DFT results

According to LAK, LaCo$_2$B$_2$ [I4/mmm] (-1.5% uniaxial strain along [001]) has a mean density of states in a window of roughly ±0.2 eV centred on E$_F$ of 0.387 states/eV per atom.